Relaxed structures from a DFT study of these cases:
- the sublimation In2(CH2SiMe3)4(dmae)2(s) → In2(CH2SiMe3)4(dmae)2(g) (CH2SiMe3 has SMILES C[Si](C)(C)[CH2-]); molecular crystal
- the sublimation 1/2 In2(CH2SiMe3)4(dmae)2(s) → InC12H32NOSi2(g) (CH2SiMe3 has SMILES C[Si](C)(C)[CH2-]); molecular crystal
- solid In2(CH2SiMe3)4(dmae)2 (CH2SiMe3 has SMILES C[Si](C)(C)[CH2-]); molecular crystal
- gaseous In2(CH2SiMe3)4(dmae)2 (CH2SiMe3 has SMILES C[Si](C)(C)[CH2-])
- gaseous InC12H32NOSi2, the monomer of In2(CH2SiMe3)4(dmae)2 (CH2SiMe3 has SMILES C[Si](C)(C)[CH2-])

They can include metastable forms, forms that only their symmetry keeps from distorting, and reference structures, such as a clean host or a free molecule. Many lattices were held, and may come from another functional.

The crystal (InC12H32NOSi2), relaxed in rev-vdW-DF2 with the lattice free:
{"group": "C2/c", "cell": {"a": 9.796, "b": 18.23, "c": 21.379, "beta": 98.04}, "sites": [["C", "8f", 0.0453, 0.3052, 0.6587], ["C", "8f", 0.0483, 0.0601, 0.6594], ["C", "8f", 0.0597, 0.3482, 0.0414], ["C", "8f", 0.1409, 0.4077, 0.335], ["C", "8f", 0.1479, 0.4447, 0.6028], ["C", "8f", 0.1516, 0.1325, 0.5464], ["C", "8f", 0.1518, 0.2318, 0.0799], ["C", "8f", 0.1569, 0.1885, 0.3751], ["C", "8f", 0.209, 0.3419, 0.1416], ["C", "8f", 0.2201, 0.0277, 0.0754], ["C", "8f", 0.2312, 0.1002, 0.263], ["C", "8f", 0.2408, 0.3007, 0.2043], ["H", "8f", 0.0023, 0.2851, 0.6112], ["H", "8f", 0.0211, 0.4017, 0.0551], ["H", "8f", 0.0235, 0.3195, 0.4891], ["H", "8f", 0.0266, 0.114, 0.6792], ["H", "8f", 0.0361, 0.3373, 0.8231], ["H", "8f", 0.0462, 0.0418, 0.8709], ["H", "8f", 0.0509, 0.4353, 0.3503], ["H", "8f", 0.0613, 0.1133, 0.5137], ["H", "8f", 0.0644, 0.4754, 0.6207], ["H", "8f", 0.0646, 0.1532, 0.3725], ["H", "8f", 0.0675, 0.257, 0.6896], ["H", "8f", 0.0689, 0.0211, 0.6989], ["H", "8f", 0.0722, 0.2058, 0.0457], ["H", "8f", 0.1093, 0.4272, 0.5542], ["H", "8f", 0.124, 0.0458, 0.0462], ["H", "8f", 0.1269, 0.1869, 0.5644], ["H", "8f", 0.1438, 0.4251, 0.2857], ["H", "8f", 0.1442, 0.0625, 0.266], ["H", "8f", 0.146, 0.358, 0.0138], ["H", "8f", 0.1694, 0.3971, 0.1501], ["H", "8f", 0.1721, 0.1961, 0.1216], ["H", "8f", 0.1869, 0.2027, 0.4254], ["H", "8f", 0.189, 0.4303, 0.7579], ["H", "8f", 0.1922, 0.1455, 0.2312], ["H", "8f", 0.1925, 0.2473, 0.8015], ["H", "8f", 0.1948, 0.1513, 0.88], ["H", "8f", 0.1976, 0.1618, 0.7618], ["H", "8f", 0.1985, 0.4746, 0.9554], ["H", "8f", 0.2347, 0.4826, 0.6002], ["H", "8f", 0.2369, 0.1396, 0.5183], ["H", "8f", 0.2481, 0.2369, 0.0583], ["H", "8f", 0.25, 0.07, 0.1117], ["In", "8f", 0.0844, 0.2909, 0.329], ["N", "8f", 0.103, 0.3038, 0.0979], ["O", "8f", 0.1194, 0.2777, 0.2273], ["Si", "8f", 0.198, 0.0648, 0.6129], ["Si", "8f", 0.2034, 0.3636, 0.6558]]}

A free molecule (24 C, 64 H, 2 In, 2 N, 2 O and 4 Si atoms), relaxed in rev-vdW-DF2:
98
pbc="F F F"
H 3.079 0.49 -0.682
H 3.064 1.013 1.017
H -3.152 -1.231 0.057
H -2.919 -0.091 -1.287
H 1.14 4.007 2.334
H 1.964 2.433 2.25
H 2.864 3.93 1.835
H 0.454 5.142 0.371
H 2.149 5.209 -0.211
H 0.867 4.498 -1.243
H -1.362 -4.56 0.393
H -2.212 -3.051 0.798
H -2.989 -4.242 -0.298
H -0.344 -4.868 -1.723
H -1.925 -4.651 -2.541
H -0.522 -3.636 -3.005
H 3.401 2.963 -0.409
H 2.024 2.506 -1.461
H -3.201 -2.465 -2.046
H -1.694 -1.68 -2.612
H -1.552 -0.867 3.866
H -1.879 -1.064 2.128
H -3.192 -1.302 3.329
H -4.463 2.414 1.654
H -5.116 0.862 2.228
H -4.05 0.905 0.807
H -3.485 2.845 4.597
H -2.357 1.691 5.344
H -4.051 1.223 5.062
H -4.382 1.932 -1.202
H -5.042 3.13 -2.332
H -4.14 1.73 -2.956
H -1.839 5.348 -0.555
H -3.603 5.364 -0.765
H -2.851 4.19 0.341
H -1.507 5.083 -3.644
H -2.355 3.796 -4.528
H -3.278 5.137 -3.806
H 0.905 -0.746 4.09
H 1.491 0.098 2.637
H 2.594 -0.189 4.024
H 4.226 -3.005 1.261
H 4.733 -1.817 2.485
H 3.902 -1.273 1.011
H 2.817 -4.511 3.618
H 1.551 -3.701 4.568
H 3.253 -3.214 4.756
H 2.07 -4.772 -2.289
H 3.845 -4.761 -2.213
H 2.894 -4.083 -0.869
H 4.574 -1.453 -1.16
H 5.439 -2.141 -2.549
H 4.601 -0.581 -2.714
H 2.213 -3.321 -5.046
H 3.147 -1.82 -5.22
H 3.988 -3.364 -4.939
H -0.372 1.86 2.881
H -1.444 3.162 2.321
H -1.238 1.414 -2.413
H -0.198 2.827 -2.206
H -0.021 -2.841 1.956
H 1.166 -3.858 1.109
H 1.641 -0.408 -2.548
H 0.627 -1.757 -3.069
O 1.212 0.476 0.246
O -1.22 -0.496 -0.148
C 2.485 1.052 0.069
C -2.431 -0.918 -0.73
C 1.881 3.418 1.774
C 1.218 4.603 -0.207
C -2.025 -3.778 -0.002
C -1.026 -4.123 -2.159
C 2.39 2.497 -0.42
C -2.216 -2.063 -1.719
C -2.303 -0.7 3.077
C -4.223 1.347 1.8
C -3.199 1.781 4.64
C -4.18 2.471 -2.14
C -2.731 4.704 -0.627
C -2.419 4.464 -3.653
C 1.775 -0.619 3.425
C 3.933 -2.071 1.77
C 2.495 -3.538 4.024
C 2.941 -4.178 -1.967
C 4.537 -1.58 -2.253
C 3.095 -2.775 -4.673
C -1.259 2.074 2.259
C -1.113 2.341 -1.825
C 0.958 -2.826 1.445
C 1.456 -1.486 -2.393
N 1.438 3.281 0.383
N -1.376 -3.126 -1.145
Si -2.726 1.131 2.93
Si -2.584 3.473 -2.053
Si 2.273 -2.262 2.648
Si 2.979 -2.487 -2.81
In -0.631 1.666 0.207
In 0.643 -1.636 -0.359

A free molecule (24 C, 64 H, 2 In, 2 N, 2 O and 4 Si atoms), relaxed in rev-vdW-DF2:
98
pbc="F F F"
H 3.058 0.507 -0.753
H 3.074 1.074 0.931
H -3.138 -1.265 0.155
H -2.942 -0.158 -1.222
H 1.136 4.078 2.209
H 1.979 2.513 2.15
H 2.851 4.011 1.679
H 2.08 5.225 -0.384
H 0.787 4.472 -1.373
H 0.398 5.153 0.233
H -1.297 -4.563 0.543
H -2.159 -3.055 0.925
H -2.942 -4.285 -0.124
H -0.319 -4.915 -1.585
H -1.919 -4.738 -2.376
H -0.537 -3.719 -2.895
H 3.356 2.99 -0.55
H 1.965 2.489 -1.562
H -3.212 -2.555 -1.913
H -1.725 -1.767 -2.529
H -1.475 -0.777 3.921
H -1.833 -1.028 2.195
H -3.12 -1.244 3.428
H -4.461 2.411 1.671
H -5.083 0.863 2.287
H -4.037 0.889 0.851
H -3.439 2.934 4.58
H -2.293 1.809 5.344
H -3.987 1.321 5.096
H -2.453 3.679 -4.569
H -3.389 5.017 -3.861
H -1.616 4.992 -3.712
H -4.434 1.85 -1.193
H -5.116 3.022 -2.338
H -4.206 1.619 -2.945
H -2.912 4.144 0.297
H -1.916 5.296 -0.625
H -3.682 5.295 -0.82
H 1.005 -0.637 4.091
H 1.552 0.181 2.607
H 2.686 -0.062 3.977
H 4.29 -2.924 1.242
H 4.808 -1.692 2.416
H 3.931 -1.207 0.948
H 2.956 -4.388 3.663
H 1.709 -3.568 4.63
H 3.41 -3.059 4.757
H 2.08 -4.803 -2.172
H 3.856 -4.77 -2.154
H 2.942 -4.054 -0.806
H 4.577 -1.42 -1.242
H 5.407 -2.145 -2.633
H 4.544 -0.602 -2.824
H 2.126 -3.458 -4.984
H 3.027 -1.948 -5.241
H 3.905 -3.467 -4.93
H -0.341 1.929 2.844
H -1.434 3.207 2.269
H -1.304 1.334 -2.419
H -0.271 2.759 -2.27
H 0.056 -2.789 2.035
H 1.231 -3.817 1.186
H 1.596 -0.455 -2.565
H 0.581 -1.825 -3.028
O 1.213 0.495 0.217
O -1.219 -0.515 -0.104
C 2.474 1.081 -0.004
C -2.436 -0.965 -0.653
C 1.873 3.484 1.651
C 1.158 4.608 -0.347
C -1.978 -3.8 0.14
C -1.019 -4.189 -2.026
C 2.351 2.511 -0.528
C -2.225 -2.133 -1.615
C -2.243 -0.64 3.142
C -4.203 1.351 1.836
C -3.145 1.874 4.648
C -2.519 4.359 -3.705
C -4.246 2.374 -2.143
C -2.803 4.644 -0.679
C 1.859 -0.515 3.404
C 3.994 -1.98 1.729
C 2.635 -3.409 4.055
C 2.954 -4.189 -1.9
C 4.507 -1.586 -2.328
C 3.009 -2.884 -4.658
C -1.24 2.12 2.233
C -1.175 2.277 -1.859
C 1.022 -2.778 1.501
C 1.423 -1.53 -2.378
N 1.405 3.305 0.272
N -1.361 -3.171 -1.032
Si -2.688 1.182 2.95
Si -2.658 3.392 -2.088
Si 2.36 -2.17 2.655
Si 2.945 -2.529 -2.804
In -0.646 1.663 0.181
In 0.654 -1.637 -0.325

A free molecule (12 C, 32 H, 1 In, 1 N, 1 O and 2 Si atoms), relaxed in rev-vdW-DF2:
49
pbc="F F F"
H 4.127 0.814 1.402
H 3.519 -0.817 1.049
H 0.279 -2.346 2.265
H 1.933 -2.173 1.621
H 1.666 -2.187 3.395
H -0.826 -0.484 3.305
H 0.53 -0.246 4.455
H -0.012 1.104 3.404
H 2.953 -0.126 3.387
H 2.167 1.358 2.751
H 2.827 -2.911 -1.497
H 3.148 -1.15 -1.436
H 3.368 -2.055 -2.959
H -0.164 0.387 -3.583
H 1.386 0.02 -4.374
H 1.375 0.863 -2.812
H -0.768 -2.719 -3.928
H 0.296 -3.915 -3.153
H 0.868 -3.001 -4.57
H -2.367 0.545 -1.875
H -3.929 1.392 -1.814
H -2.459 2.272 -2.29
H -3.027 0.812 2.369
H -4.279 0.435 1.167
H -2.705 -0.383 1.084
H -3.36 3.839 1.635
H -3.164 4.375 -0.048
H -4.584 3.406 0.416
H 0.133 -2.358 -0.28
H -1.14 -1.457 -1.135
H -0.272 2.902 -0.232
H -0.483 2.54 1.489
O 2.487 0.767 0.148
C 3.194 0.237 1.23
C 1.251 -1.859 2.422
C 0.142 0.017 3.452
C 2.387 0.3 2.532
C 2.741 -1.964 -2.057
C 0.876 0.072 -3.398
C 0.276 -2.928 -3.643
C -2.852 1.498 -1.61
C -3.196 0.58 1.304
C -3.502 3.539 0.584
C -0.057 -1.482 -0.923
C -0.71 2.174 0.473
N 1.08 -0.397 2.396
Si 0.952 -1.587 -2.499
Si -2.542 1.962 0.192
In 0.436 0.336 0.186

A free molecule (12 C, 32 H, 1 In, 1 N, 1 O and 2 Si atoms), relaxed in rev-vdW-DF2:
49
pbc="F F F"
H 0.699 -3.299 0.288
H 1.171 -2.55 -1.25
H -1.059 -2.28 -3.542
H -1.078 -0.485 -3.517
H 0.33 -1.365 -2.866
H -3.155 -0.437 -2.313
H -3.234 -2.229 -2.315
H -3.317 -1.323 -0.768
H -1.111 -3.493 -1.427
H -1.617 -2.607 0.049
H 2.578 1.06 0.89
H 2.472 2.833 0.702
H 4.004 1.99 0.378
H 2.924 2.927 -3.633
H 4.294 3.008 -2.5
H 2.861 4.032 -2.242
H 2.716 -0.22 -3.145
H 2.65 -0.795 -1.447
H 4.134 -0.045 -2.088
H -2.331 0.555 5.285
H -2.568 2.009 4.286
H -3.654 0.615 4.096
H -0.793 -2.114 2.337
H -1.352 -2.065 4.029
H -2.545 -2.058 2.71
H 1.013 0.198 2.663
H 0.452 1.808 3.2
H 0.592 0.477 4.369
H 0.218 1.483 -2.694
H 0.163 2.752 -1.455
H -2.919 0.355 0.951
H -2.115 1.903 1.269
O 0.725 -1.231 0.311
C 0.492 -2.428 -0.371
C -0.763 -1.381 -2.966
C -2.857 -1.344 -1.766
C -0.963 -2.564 -0.837
C 2.909 1.914 0.276
C 3.194 3.034 -2.57
C 3.033 -0.003 -2.111
C -2.608 0.908 4.278
C -1.551 -1.687 3.013
C 0.311 0.723 3.332
C 0.539 1.738 -1.67
C -1.962 0.81 1.262
N -1.393 -1.386 -1.634
Si 2.407 1.674 -1.524
Si -1.458 0.194 2.96
In -0.477 0.389 -0.284
